DFT results

Formula & Symmetry & Functional & Electron Fröhlich coupling constant & Polaron binding energy for electrons [meV] & Electron polaron mass [m₀] & Average ħω_LO [meV] \\
\hline
Ba1 O6 Sn1 Te1 & No. 149 & r2SCAN & 2.48 & 123 & 0.76 & 48 \\